Calculations on the (100) AlY2Si2 surface [Immm] (d_slab = 8.1 Å) with DFT-r2SCAN (remark: doubtful) yield a mean density of states in a window of roughly ±0.2 eV centred on E_F of 0.557 states/eV per atom.